Computed values

- Mo2SSe3 in P-3m1: r²SCAN+D3(BJ) calculated energy gap 0.61 eV
- SnSSe, nanosheet: HSEsol calculated energy gap 0.76 eV